Calculated properties

Task: estimate the r2SCAN with a full core hole result for an O atom (of a hydroxyl; neighbours In at 2.22 Å (which has 5 O), In at 2.25 Å (6 O), In at 2.30 Å (5 O); H at 0.969 Å; 0.97 Å from the defect) at interstitial H (charge +1; as a hydroxyl; nearest metals In at 2.6 Å, In at 2.7 Å, In at 2.7 Å, Zn at 2.7 Å and Zn at 3.6 Å) in low-density a-InGaZnO4 (ρ = 5.24 g/cm³) (1 eV broadening applied, energy calibrant: measured ZnO peak) (remark: not checked against measurements; a learned potential made the glass).
Answer: peak absorption cross section at the oxygen K edge (1st peak out of 2) 1.68 Mb and oxygen K-edge photoabsorption cross section at peak 2 of 2 0.83 Mb